Computed values

| Compound | Space group | Case | Functional | Result |
|---|---|---|---|---|
| Al2Co3Nb(110) | P4/mmm, tetragonal | film 7.8 angstroms in thickness | r2SCAN meta-GGA | work function φ 4.58 eV |
| FeNi | - | (110) film, ~9 Å slab cut parallel to the {100} planes of the cubic parent structure | WC | DOS near EF (about ±0.2 eV) 0.859 states/eV per atom; spin polarization near the Fermi level -56.58 %; largest on-site spin moment 2.860 μ_B |